DFT results

Task: estimate the PBEsol result for Co_Pt[0] (next to 4 Fe, 4 Ni and 4 Pt) in orthorhombic Fe₄Co₂Pt₅Ni₅ (#38) (32-atom simulation cell).
Answer: N(E) within ~0.4 eV of E_F 0.855 states/eV per atom, spin polarisation of the electronic states near the Fermi level -49.14 %, total spin moment m_s of the cell 41.53 μ_B and maximum local spin moment 2.962 μ_B

Task: estimate the r2SCAN result for W_Cu in B2 PdCu (#221) (site fraction 1/16).
Answer: N(E) within ~0.4 eV of E_F 0.393 states/eV per atom

Task: estimate the optPBE-vdW result for matlockite-type EuOCl.
Answer: N(E) within ~0.4 eV of E_F 1.684 states/eV per atom, spin polarisation of the electronic states near the Fermi level 99.99 % and maximum local spin moment 6.061 μ_B

Q: What does SCAN+rVV10 give for Ti_Hf (6-fold site) in trigonal Hf₂TaS₅Te (#156) (site fraction 1/8) (remark: doubtful)?
A: The N(E) within ~0.4 eV of E_F is 0.360 states/eV per atom.

Task: estimate the r2SCAN result for Ga substituting for Cu in CaCu2O3 (Pmmn) (1 in 16).
Answer: N(E) within ~0.4 eV of E_F 0.286 states/eV per atom

Q: What does r2SCAN give for Al_Ni (site 5 of 6) in trigonal Co₅Pt₃Ni₆ (#156) (Al doping level: 16.7%)?
A: The N(E) within ~0.4 eV of E_F is 0.937 states/eV per atom, the spin polarisation of the electronic states near the Fermi level is -65.49 %, the total spin moment m_s of the cell is 13.38 μ_B and the maximum local spin moment is 2.079 μ_B.

Task: estimate the r2SCAN+D3(BJ) result for Nb_Mo in cubic V₃Mo (#225) (site fraction 1/8).
Answer: N(E) within ~0.4 eV of E_F 1.358 states/eV per atom

Q: What does r2SCAN give for V_Ga[0] in tetragonal FeNi₆Ga (#123) (32-atom simulation cell)?
A: The N(E) within ~0.4 eV of E_F is 0.616 states/eV per atom, the spin polarisation of the electronic states near the Fermi level is -48.34 %, the total spin moment m_s of the cell is 26.21 μ_B and the maximum local spin moment is 3.220 μ_B.

Task: estimate the mBEEF result for Ge_Bi in cubic Ag₄BiSb (#216) (site fraction 1/4).
Answer: N(E) within ~0.4 eV of E_F 0.390 states/eV per atom

Q: What does LDA give for cubic Cs₂NaVCl₆ (#225)?
A: The N(E) within ~0.4 eV of E_F is 0.411 states/eV per atom, the spin polarisation of the electronic states near the Fermi level is 100 % and the maximum local spin moment is 1.696 μ_B.

Q: What does HSE06 give for monoclinic MnFeAu₄Pd₃ (#8)?
A: The N(E) within ~0.4 eV of E_F is 0.295 states/eV per atom, the spin polarisation of the electronic states near the Fermi level is -14.09 %, the maximum local spin moment is 4.535 μ_B and the mixing energy relative to Mn₂Au₄Pd₃ and Fe₂Au₄Pd₃ in the C2/m structure is 0.234 meV atom⁻¹.

Q: What does r2SCAN give for a neutral vanadium-on-platinum antisite defect (site 5 of 5) in tetragonal TaVPt₁₄ (#123) (32-atom simulation cell)?
A: The N(E) within ~0.4 eV of E_F is 0.825 states/eV per atom, the spin polarisation of the electronic states near the Fermi level is 17.88 % and the maximum local spin moment is 1.507 μ_B.

Q: What does MS0 give for Zn_Ta in trigonal TaB₂ (#164) (site fraction 1/18)?
A: The N(E) within ~0.4 eV of E_F is 0.299 states/eV per atom.

Q: What does BEEF-vdW give for Ni_Co in rhombohedral Co₂Cu₅Al (#166) (Ni doping level: 25%)?
A: The N(E) within ~0.4 eV of E_F is 0.629 states/eV per atom, the spin polarisation of the electronic states near the Fermi level is -33.62 %, the total spin moment m_s of the cell is 4.443 μ_B and the maximum local spin moment is 1.591 μ_B.

Task: estimate the r2SCAN+SOC result for tetragonal RhPd₂Cu₅ (#139).
Answer: N(E) within ~0.4 eV of E_F 0.871 states/eV per atom

Q: What does PBEsol give for tetragonal ZrTiGe (#139)?
A: The N(E) within ~0.4 eV of E_F is 0.914 states/eV per atom.

Task: estimate the TASK result for tetragonal Ta₂Co₂Al (#127).
Answer: N(E) within ~0.4 eV of E_F 0.527 states/eV per atom

Q: What does TM give for B_C (next to 5 Al) in rhombohedral Al₄Zr₂C₅ (#166) (site fraction 1/15)?
A: The N(E) within ~0.4 eV of E_F is 0.218 states/eV per atom.

Q: What does rMS-RPBEl give for As substituting for C (site 4 of 7) in GeSi7C7Sn (R3m) (14.3% As)?
A: The N(E) within ~0.4 eV of E_F is 0.163 states/eV per atom.

Task: estimate the r2SCAN+D3(BJ) result for S_O (site 1 of 3) in rhombohedral LiBa₅Nb₄O₁₅ (#166) (site fraction 1/15).
Answer: N(E) within ~0.4 eV of E_F 0.146 states/eV per atom

Task: estimate the WC result for Nb_Co in CsCl-type CoSi (#221) (Nb doping level: 25%).
Answer: N(E) within ~0.4 eV of E_F 0.589 states/eV per atom

Q: What does PBEsol give for Cd_Mg in monoclinic Mg₄LaZn₈ (#12) (site fraction 1/8)?
A: The N(E) within ~0.4 eV of E_F is 0.292 states/eV per atom.

Task: estimate the HSE06+D3(BJ) result for Cd_Ta in 2H-TaS₂ (#194) (site fraction 1/8) (remark: doubtful: the cells may differ in a second way, such as a distortion that only some of them made, so their differences needn't come from the stated change).
Answer: N(E) within ~0.4 eV of E_F 0.419 states/eV per atom

Task: estimate the r2SCAN+SOC result for Ta_Hf[0] in trigonal HfTa₅C₆ (#164) (48-atom simulation cell).
Answer: N(E) within ~0.4 eV of E_F 0.289 states/eV per atom